Calculated properties

DFT-PBEsol gives Cl replacing S (ClS) in Cu2ZnSiS2Se2 [C2] (10% Cl-doped) a lattice constant a of 12.00 Å, a lattice constant b of 5.364 Å, a lattice constant c of 5.373 Å, a mean distance from the doped site to its 4 nearest neighbours of 2.473 Å and a change in volume per atom of 1.434 %. DFT-r2SCAN predicts that Ru replacing Fe (RuFe) in SrSc2FeO6 [R-3] (substitution level 1/4) has a lattice constant a of 5.651 Å, a lattice constant c of 14.17 Å, a mean distance from the doped site to its 6 nearest neighbours of 1.958 Å and a change in volume per atom of 1.719 %. DFT-r2SCAN gives Nb replacing Hf (NbHf) in Hf2Ni2AlSb [Fdd2] (substitution level 1/8) a lattice constant a of 8.444 Å, a lattice constant b of 8.435 Å, a lattice constant c of 11.94 Å, a mean distance from the doped site to its 10 nearest neighbours of 2.799 Å and a change in volume per atom of -0.809 %. DFT-HSE06 predicts that Ag substituting for Cu in YCuO3 [Pbcm] (1 in 8) has a lattice constant a of 3.755 Å, a lattice constant b of 12.26 Å, a lattice constant c of 5.287 Å, a mean distance from the doped site to its 4 nearest neighbours of 1.955 Å and a change in volume per atom of 1.145 %. DFT-r2SCAN predicts that SrNi6P2 [P4/mmm] has a lattice constant a of 3.812 Å and a lattice constant c of 8.656 Å. DFT-r2SCAN predicts that Ni replacing Rh (NiRh) (4-fold site) in Mg2Rh5AlB2 [P4/mbm] (10% Ni-doped) has a lattice constant a of 9.248 Å, a lattice constant c of 2.911 Å, a mean distance from the doped site to its 4 nearest neighbours of 2.115 Å and a change in volume per atom of -1.497 %. DFT-r2SCAN gives vanadium replacing Ti in TiMnGa4 [P4/mmm] (substitution level 1/4) (remark: doubtful: the cells may be in different spin or electronic states, so their differences needn't come from the stated change) a lattice constant a of 4.426 Å, a lattice constant c of 5.396 Å, a mean distance from the doped site to its 10 nearest neighbours of 2.611 Å and a change in volume per atom of 3.720 %. DFT-PBEsol gives a slab cut parallel to the (11-20) plane of titanium(III) oxide (Ti2O3) (around 8 Å in thickness) a lattice constant a of 5.464 Å, a lattice constant b of 7.433 Å, a mean distance to the nearest neighbour of 1.935 Å and a height between the outermost atoms of 6.755 Å. DFT-r2SCAN predicts that Sc3HfPt12 [P4/mmm] has a lattice constant a of 3.988 Å and a lattice constant c of 15.95 Å. DFT-PBEsol gives Ni substituting for Cu in YScCu2O4 [P-3m1] (1 in 8) a lattice constant a of 3.370 Å, a lattice constant c of 11.24 Å, a mean distance from the doped site to its 2 nearest neighbours of 1.774 Å and a change in volume per atom of -0.040 %. DFT-r2SCAN predicts that CdSnPAs [I212121] has a lattice constant a of 5.998 Å, a lattice constant b of 6.061 Å and a lattice constant c of 11.82 Å. r2SCAN+D3(BJ) gives Ti3S5Te [P31m] a lattice constant a of 5.989 Å, a lattice constant c of 6.005 Å, a density of 3.841 g/cm³, a mean distance to the nearest neighbour of 2.439 Å and a mean distance from S to its 3 nearest neighbours of 2.418 Å.